First-principles data

formula & symmetry & method & result \\
\hline
CuGe$_{12}$Si$_{16}$Sb$_3$ & P1 & the study of doping limits (r²SCAN, against HSE06's band edges) & n-type doping limit below the conduction-band bottom 0.84 eV; p-type doping limit above the valence-band top 0.02 eV \\
ordered Mg$_{0.5}$Cd$_{0.5}$Po & R3m & the study of doping limits (r²SCAN, against HSE06's band edges) & n-type doping limit below the conduction-band bottom -0.87 eV; p-type doping limit above the valence-band top 0.14 eV \\
GaZnAgSe$_3$ & Cm & the study of doping limits (r²SCAN+rVV10, against HSE06's band edges) & n-type doping limit below the conduction-band bottom 0.36 eV; p-type doping limit above the valence-band top -0.09 eV; lower doping limit -0.09 eV \\
rock salt MgS & Fm$\bar{3}$m & the study of doping limits (r²SCAN, against HSE06's band edges) & n-type doping limit below the conduction-band bottom 0.10 eV; p-type doping limit above the valence-band top 0.03 eV \\
ilmenite SnTiO$_3$ & - & the study of doping limits (r²SCAN+rVV10, against HSE06's band edges) & n-type doping limit below the conduction-band bottom 0.42 eV; p-type doping limit above the valence-band top -0.12 eV \\
GaInCuAgTe$_4$ & I$\bar{4}$ & the study of doping limits (r²SCAN, against HSE06's band edges) & n-type doping limit below the conduction-band bottom 0.30 eV; p-type doping limit above the valence-band top -0.24 eV \\
Ga2SbP & I-42d & the study of doping limits (r²SCAN, against HSE06's band edges) & n-type doping limit below the conduction-band bottom 0.07 eV; p-type doping limit above the valence-band top -0.76 eV; higher doping limit 0.07 eV \\
CaNb2O4 & Pbcn & the study of doping limits (r²SCAN, against HSE06's band edges) & n-type doping limit below the conduction-band bottom 0.66 eV \\
Ag$_2$BeSiS$_4$ & I$\bar{4}$ & the study of doping limits (r²SCAN, against HSE06's band edges) & n-type doping limit below the conduction-band bottom 1.67 eV; p-type doping limit above the valence-band top 0.20 eV; lower doping limit 0.20 eV \\
Ba2ZnTeO6 & Fm-3m & the study of doping limits (r²SCAN, against HSE06's band edges) & n-type doping limit below the conduction-band bottom -0.57 eV; p-type doping limit above the valence-band top 0.99 eV \\
CdAg$_2$SiSe$_4$ & I$\bar{4}$2m & the study of doping limits (r²SCAN, against HSE06's band edges) & n-type doping limit below the conduction-band bottom 0.41 eV; p-type doping limit above the valence-band top 0.20 eV \\
Ga$_2$Sr$_3$P$_4$ & C2/c & the study of doping limits (r²SCAN, against HSE06's band edges) & n-type doping limit below the conduction-band bottom 0.06 eV; p-type doping limit above the valence-band top -0.24 eV; lower doping limit -0.24 eV \\
Al$_2$Cu$_2$SeS$_3$ & C2 & the study of doping limits (r²SCAN, against HSE06's band edges) & n-type doping limit below the conduction-band bottom 1.32 eV; p-type doping limit above the valence-band top -0.10 eV; higher doping limit 1.32 eV \\
TiGeO4 & Cmmm & the study of doping limits (r²SCAN+rVV10, against HSE06's band edges) & n-type doping limit below the conduction-band bottom -0.78 eV; p-type doping limit above the valence-band top 0.89 eV \\
CuLaSe$_2$ & P2$_1$/c & the study of doping limits (r²SCAN+rVV10, against HSE06's band edges) & n-type doping limit below the conduction-band bottom 0.91 eV; p-type doping limit above the valence-band top -0.02 eV; lower doping limit -0.02 eV \\
Sn$_2$Sr$_5$P$_6$ & Pbam & the study of doping limits (r²SCAN, against HSE06's band edges) & n-type doping limit below the conduction-band bottom -0.645 eV; p-type doping limit above the valence-band top 0.25 eV \\